Simulation summary

RPBE//rev-vdW-DF2 predicts that the reaction TiF2* + H* → TiF* + HF* on Si-terminated C49-TiSi2(021) (axes a < c < b) (remark: the surface itself rearranges; the saddle is only one stage's, and another may be higher; DFT didn't follow the whole path) has an activation energy E$_a$ (reference: reactants adsorbed separately) of 1.61 eV.

RPBE + transition-state theory with r2SCAN vibrations predicts that V_Mo-V_Si divacancy in Mo$_5$Si$_3$ (space group I4/mcm) (remark: the same calculation in r2SCAN missed its lab check on diffusion in compounds; a lower path may exist) has a log10 of the defect diffusion coefficient along the c axis in cm²/s at 300 °C of -17.6.

RPBE//rev-vdW-DF2 gives the dissociation of MoO2(HBr)(NH)Br* into MoO2(NH)Br* and HBr* on Mo/N-terminated β-Mo2N(001) (remark: this method puts whole depositions too far uphill; the program warned about an electronic state) a reaction energy for separately adsorbed reactants and products of -0.10 eV.

HISS + one-dimensional multiphonon theory with HSE06 coupling predicts that a silicon vacancy (V$_{\mathrm{Si}}$) in zinc-blende SiGe (ordered-alloy cell, N↑ − N↓ equivalent to 2 μB with defect charge -2 and 1 μB with defect charge -3) (remark: the spin is unsure; one charge would lose its carrier to a band; the carrier changes its orbital on the way; such values missed their lab check badly, and real capture can be far faster) has a direct multiphonon electron capture cross-section at 300 K, charge state -2 of 3.4e-19 cm².

harmonic transition-state theory on r2SCAN+rVV10//rev-vdW-DF2 predicts that the reaction Al(Me-amd)(CH3)2* → Al(Me-amd)(CH3)* + CH3* on Ru(0001) (Me-amd: N,N'-dimethylacetamidinate) (remark: the same calculation in rev-vdW-DF2 missed its lab check on barriers) has a log10 of the backward rate constant in site⁻¹ s⁻¹ at 300 °C and unit coverages of 6.8 and a log10 of the fraction of gas-phase collisions with the surface that lead to reaction at 300 °C of 0.0.

r²SCAN predicts that a Zn atom (bonded to 3 O at 1.89 to 1.93 Å) in InGaZnO$_4$ (amorphous) (quenched structure 1, no defects) (remark: such values missed their lab check; a learned potential made the glass) has a ⁶⁷Zn NMR quadrupolar coupling parameter C_Q of 50.4 MHz and an electric field gradient asymmetry parameter of 0.14.

r²SCAN gives Ag at the Σ5 (210)[001] symmetric tilt grain boundary in bcc Mo (substituting for Mo 1.5 Å from the boundary plane, one solute atom per 0.89 nm²) (remark: this method missed its lab check) an energy change on moving the solute from a substitutional site in bulk Mo to the segregation site of -1.12 eV.

rev-vdW-DF2 gives the reaction ring-C6* → chain-C6* on Al/Sc-terminated Al3Sc(111) (chain-C6: a chain of bare carbon atoms, ring-C6: a ring of bare carbon atoms) a breaking C–C bond length in the transition state of 2.19 Å, a modulus of the imaginary harmonic frequency of the transition structure on a rigid slab of 432 cm^-1, a net Bader charge on the adsorbate in the activated complex of -4.21 e and a ZPE correction to E$_a$,fwd of -0.10 eV.

GGA-PBEsol predicts that perovskite SrHfO$_3$:N,F (1 N_O + 1 F_O per 8 f.u.) (lowest-energy config. found, stress = 0, SG P1, pseudocubic a ≤ b ≤ c, single domain, 0 K, const. strain) (remark: the same calculation in r2SCAN+rVV10 missed its lab check) has a smallest eigenvalue of the static dielectric tensor of 26.6, a middle eigenvalue of the static dielectric tensor of 29.2 and an ε$_{static}$ (largest eigenvalue) of 30.9.

HSE gives Ca migration by the interstitial mechanism in diamond-cubic Ge (space group Fd-3m) (path: the lowest for long-range travel, charge +2) (remark: the same calculation in r2SCAN missed its lab check) a ΔV$_m$ (> 0 if the migration barrier rises under compression) of 6.0 Å³, a rate of change of the diffusion barrier with equibiaxial tensile strain in the (001) plane of -35 meV/%, a lowest (signed) strain coefficient of the migration energy among orientations, under uniaxial tension along [110] of -65 meV/% and a highest change in migration barrier per unit tensile strain over all orientations, uniaxial stress along [110] of 30 meV/%.

PBEsol ΔSCF on r2SCAN+rVV10 geometries predicts that a C atom (bonded to 3 H and O; one of 4 alike) of intact adsorbed Hf(OMe)4 on bare Cu(111) (coverage 1.14 per nm²) (remark: not checked against measurements) has a core-level C 1s binding-energy shift (relative to C bonded to 3 H and O in gaseous Hf(OMe)4, after adding the adsorbate-free surface's work function) of -0.86 eV.

PBE0-D3(BJ)//ωB97X-D3(BJ) gives F atom loss from gaseous AsF$_5$ to form AsF$_4$ (remark: not checked against measurements) a bond dissociation energy at 0 K of 4.08 eV.

r²SCAN predicts that Co interstitial at the (111) CTB in Si (space group Fd$\bar{3}$m) (in the q = +1 charge state) (remark: not checked against measurements) has a defect–fault interaction energy at the energetically preferred fault site, negative if attractive of -0.004 eV and a segregation energy at the lowest-energy site near the fault (negative = bound) of -0.009 eV.

rev-vdW-DF2//r2SCAN+rVV10 predicts that adsorbed HF on a-Si$_2$N$_2$O with coverages of 1.7 nm⁻² NH$_2$, 3.4 nm⁻² OH and 3.4 nm⁻² NH (not dissociated, surface concentration 0.85E14 cm-2) (remark: not checked against measurements; one small patch, and a learned potential made the glass; the surface is metastable, as it has a lower form) has an adsorbate binding energy E$_b$ (more negative = stronger binding) of -0.85 eV.

PBEsol ΔSCF on r2SCAN+rVV10 geometries gives a C atom (in C8H25HfN4; bonded to 3 H and N; C-N 1.44 Å; one of 6 alike) of reacted Hf(NMe2)4 (turned into C8H25HfN4 (with H from the slab, on O)) on (0001) face of beta-Si$_3$N$_4$ bearing 6.0 OH and 6.0 NH species per square nanometre (at a coverage of 0.67/nm²) (remark: not checked against measurements; the surface is metastable, as it has a lower form; other products may be lower) a C 1s binding energy minus that of C bonded to 3 H and one N in Hf(NMe2)4 gas of -0.30 eV.

optB88-vdW//r2SCAN+rVV10 predicts that the reaction O-H* + Ru(EtCp)2 → O-Ru(EtCp)* + EtCpH (Ru(EtCp)2 = bis(ethylcyclopentadienyl)ruthenium) at a full inhibitor layer of trimethoxy(propyl)silane (bound by Si(nPr)(OMe)3 + H* → SiC5H13O2* + CH4O; 1.6 per nm²) on amorphous Ta$_2$O$_5$ with 4.7 OH/nm² (slab cell with a surface area of 1.27 nm²) (remark: not checked against measurements; one patch of a glass that a learned potential made; the separated products may be too high; the slab has a lower form) has a ΔE$_r$ for non-interacting reactants going to non-interacting products of 1.33 eV.

r2SCAN-D4//ωB97X-D3(BJ) predicts that the gas-phase oxidative addition Ru(C2H5)Cp(CO) + NH3 → RuH(C2H5)(NH2)Cp(CO) (remark: the same calculation in ωB97M-V missed its lab check on transition metals' reaction enthalpies) has an enthalpy of reaction at 298 K of 52.9 kJ/mol.

HSE predicts that polar orthorhombic ZrO$_2$ containing Ce on 6.25% of the cation sites in a planar arrangement, adjacent cation planes normal to the b axis being filled in turn (zero stress, Zr$_{30}$Ce$_2$O$_{64}$ supercell, single domain, axis 1 ∥ long axis, axis 3 ∥ P (fluorite reference)) (remark: not checked against measurements) has a stiffness coefficient C44 of 87 GPa, a stiffness coefficient C55 of 78 GPa and a stiffness coefficient C66 of 115 GPa.

PBEsol ΔSCF on r2SCAN geometries gives C on O's site next to interstitial H in monoclinic HfO2 (space group P21/c) (charge +1, on the O site with 3 Hf at 2.04 to 2.14 Å, atom: Hf with 6 O at 2.07 to 2.21 Å and 1 C at 2.18 Å, 2.2 Å from the defect) (remark: such values missed their lab check, which had only other elements; the frozen core may make Hf's shifts 10 to 20% too large) an E$_B$(Hf 4f) − E$_B$(Hf 4f, perfect crystal) of -0.35 eV.

r2SCAN-D4/SMD//B3LYP-D4 with 12 explicit outer waters predicts that the protolytic equilibrium [Ru(C$_6$H$_5$O$_7$)(H$_2$O)$_3$] ⇌ [Ru(C$_6$H$_5$O$_7$)(OH)(H$_2$O)$_2$]⁻ + H⁺ in aqueous medium (ligand, in any protonation state: citrate) (remark: the same calculation in ωB97M-V/SMD missed its lab check; the method's mean absolute error on like measurements is 2.6 log units) has an acid dissociation constant (pKa) at 25 °C of 3.4.

G0W0 from r2SCAN + r2SCAN relaxation energies gives tantalum at the dysprosium position (Ta$_{\mathrm{Dy}}$) in Dy$_2$O$_3$ (space group Ia$\bar{3}$) (24d Wyckoff site with 6 oxygen neighbors, average site–O distance 2.28 Å) (remark: spin-orbit coupling matters here, and is left out; less sure for a partly filled d or f shell; the host's gap may be too narrow; not converged with the cell's size; not checked against measurements) an acceptor ionization energy (-1/0) of 5.41 eV.

scalar-relativistic CCSD(T) predicts that a neutral Mg atom interacting with a neutral Ni atom in vacuum (unrestricted formalism, lowest electronic state obtained) (remark: unlike r2SCAN's) has a N↑ − N↓ at 0.9 Å separation of 0.00 and a N↑ − N↓ at 1.8 Å separation of 0.00.

optB88-vdW//rev-vdW-DF2 gives the Ir(acetylacetonate)(CO) adsorbate on the Ir(111) slab (acac: acetylacetonate) (remark: the same calculation in rev-vdW-DF2 missed its lab check) an energy of formation from Ir(s), CH$_4$(g), H$_2$O(g) and H$_2$(g) of 5.74 eV.

r2SCAN with half a core hole gives an O atom (neighbours Zn at 2.04 Å (which has 4 O), Zn at 2.04 Å (5 O), In at 2.14 Å (6 O), In at 2.16 Å (6 O)) in amorphous In-Zn-O with In:Zn = 1:3 (melt-quench model no. 3, without defects, 1 eV smearing, energy calibration from the experimental ZnO peak position) (remark: such values missed their lab check; a learned potential made the glass) an O K-edge XANES onset energy at σ = 0.25 Mb of 531.77 eV, an intensity-weighted mean energy of the O K-edge absorption (528–548 eV) of 538.58 eV and an O K-edge absorption peak energy (single peak) of 536.6 eV.

ωB97M-V without VV10//ωB97X-D3(BJ) predicts that gaseous VF3 (name: vanadium trifluoride) has a μ$_{tot}$ of 0.68 D.

r²SCAN predicts that h-BN-like GaN with 12.5% Hf and 4.17% compensating vacancies on the cation sublattice, constrained to be planar (cell and ions relaxed to zero stress, single Ga$_{40}$Hf$_6$N$_{48}$ SQS cell) (remark: not checked against measurements) has an a-axis length of 3.353 Å and a cell parameter c of 4.732 Å.

GGA-PBEsol gives polar orthorhombic (Pca21) ZrO2 with Gd on 6.25% of the cation sites, Ti on 3.12% of the cation sites and compensating vacancies on 1.56% of the O sites (stress-free, one quasi-random Zr29Gd2TiO63 cell, uniform polarization reversal with oxygen crossing the cation planes, through Pbcm) (remark: not checked against measurements) a switching barrier E$_b$ of 123.6 meV per formula unit, an energy difference between the reversed and initial states at fixed dopant positions of 6.1 meV per formula unit and a ½ΔP on switching, c-axis component of 67.0 μC cm⁻².

rev-vdW-DF2 gives CH$_3$C* + O* -> CH$_2$C* + OH* on Pt (111) a d$_{TS}$(C-H), breaking bond of 1.51 Å, a d(H–O) at the transition state for the incipient bond of 1.17 Å, a modulus of the imaginary harmonic frequency of the transition structure on a rigid slab of 1261 cm^-1, a net Bader charge on the adsorbate in the activated complex of -0.64 e and a ZPE correction to E$_a$,fwd of -0.17 eV.

r²SCAN predicts that Cu on Zn's site next to a vacancy of Zn in wurtzite ZnO (space group P63mc) (in its lowest form at each charge) (remark: not checked against measurements) has an acceptor ionization energy (-1/0) of 0.25 eV, a shift per unit pressure of the (0/-1) defect level measured from the valence band edge, E$_T$ − E$_V$ of 1 meV/GPa and a pressure coefficient of the (0/-1) transition level relative to the conduction band, as depth below the CBM of 9 meV/GPa.

r2SCAN+rVV10 predicts that La substituting for Hf paired with an O vacancy at the 180° domain wall on (010) in polar orthorhombic (Pca2₁) HfO$_2$ (for a complex in the +1 charge state at (0, 0, 0) and (0.25, -0.25, -0.25) of the nonpolar parent cell, one per 53 Å² of wall, 3-fold oxygen site, tetragonal distortion inverted, polar layers in registry, Pbca-like wall advancing as O moves through the cation plane) (remark: not checked against measurements; the defect partly reverses its neighbours; the defect changes its form as the wall passes; a layer can be half reversed, so the wall's places are only nominal; the defect's form is only metastable; a lower path may be missing; a lower form on the path isn't counted; a well on the path isn't counted; uncorrected for its images' field, which can attract the wall) has a ΔE‡ of the domain-wall step through the defect, easier direction of 1.029 eV and a domain-wall step barrier through the defect, harder direction of 1.270 eV.

RPBE//r2SCAN+rVV10 gives the reaction O-AlMe2* + O3 → O-AlMe(CH2-OOOH)* (oxidant's insertion; following O-H* + AlMe3 → O-AlMe2* + CH4; the grafted Al is bonded to one O and one OH of the surface) on hydroxylated α-cristobalite SiO$_2$(101) with 4.9 single silanols per nm² (lateral cell area of 1.63 nm²) (remark: not checked against measurements) a reactant adsorption energy (negative if bound) of -0.03 eV and a reaction energy from separated reactants to product of -0.94 eV.

RPBE-D3//r2SCAN+rVV10 gives SiH2(NMe2)2 adsorbed on amorphous Al2O3 with 7.2 OH per nm² (not dissociated, surface concentration 0.90E14 cm-2) (remark: not checked against measurements; one small patch, and a learned potential made the glass; the surface is metastable, as it has a lower form) an adsorbate binding energy E$_b$ (more negative = stronger binding) of -1.30 eV.